Sr₃Hg₂ (space group P4/mbm, tetragonal) by r²SCAN -> shear modulus 8.0 GPa, Young's modulus 21.7 GPa, Poisson ratio 0.36, density 6.06 g/cm³, hydrostatic bulk modulus 25.5 GPa, universal anisotropy index 1.3
RhCu₂Zn₆ (space group C2/m, monoclinic) by r²SCAN -> shear modulus 44.0 GPa, Young's modulus 119 GPa, Poisson ratio 0.35, density 8.72 g/cm³, hydrostatic bulk modulus 129 GPa, universal anisotropy index 2.3
CaYSc₂S₄ (space group P2/m, monoclinic) by r²SCAN -> shear modulus 57.2 GPa, Young's modulus 142 GPa, Poisson ratio 0.24, density 3.67 g/cm³, hydrostatic bulk modulus 91.9 GPa, universal anisotropy index 0.95
ordered Ba₀.₅Sr₁.₅Cu (space group C2/m, monoclinic) by r2SCAN+rVV10 -> shear modulus 9.8 GPa, Young's modulus 24.2 GPa, Poisson ratio 0.23, density 3.71 g/cm³, hydrostatic bulk modulus 14.4 GPa, universal anisotropy index 0.55
CuAl₂Cr₃Se₈ (space group R3m, rhombohedral) by r²SCAN -> shear modulus 39.4 GPa, Young's modulus 101 GPa, Poisson ratio 0.29, density 5.20 g/cm³, hydrostatic bulk modulus 79.1 GPa, universal anisotropy index 0.30
Y₅MgRu₄ (space group P4/mmm, tetragonal) by r²SCAN -> shear modulus 39.5 GPa, Young's modulus 102 GPa, Poisson ratio 0.29, density 6.79 g/cm³, hydrostatic bulk modulus 78.0 GPa, universal anisotropy index 0.47
YPt₆Zn (space group P4/mmm, tetragonal) by r²SCAN -> shear modulus 71.5 GPa, Young's modulus 192 GPa, Poisson ratio 0.34, density 17.2 g/cm³, hydrostatic bulk modulus 207 GPa, universal anisotropy index 0.41
CaYCuSe₂S (space group Cmcm, orthorhombic) by r²SCAN -> shear modulus 26.7 GPa, Young's modulus 69.6 GPa, Poisson ratio 0.31, density 4.79 g/cm³, hydrostatic bulk modulus 59.6 GPa, universal anisotropy index 2.4
C₇H₈AuBrN₂ (space group P-1, triclinic) by r2SCAN+rVV10 -> shear modulus 6.6 GPa, Young's modulus 16.8 GPa, Poisson ratio 0.27, density 3.12 g/cm³, hydrostatic bulk modulus 12.0 GPa, universal anisotropy index 2.6
Sr₄AlNbO₈ (space group P2₁/c, monoclinic) by r²SCAN -> shear modulus 49.4 GPa, Young's modulus 127 GPa, Poisson ratio 0.28, density 4.87 g/cm³, hydrostatic bulk modulus 97.7 GPa, universal anisotropy index 0.09
CsNaHfF₆ (space group P-31c, trigonal) by r²SCAN -> shear modulus 8.0 GPa, Young's modulus 21.4 GPa, Poisson ratio 0.33, density 3.99 g/cm³, hydrostatic bulk modulus 20.0 GPa, universal anisotropy index 1.4
Ba₅Au₄In (space group P4/mmm, tetragonal) by r²SCAN -> shear modulus 14.8 GPa, Young's modulus 38.8 GPa, Poisson ratio 0.31, density 7.99 g/cm³, hydrostatic bulk modulus 33.3 GPa, universal anisotropy index 0.03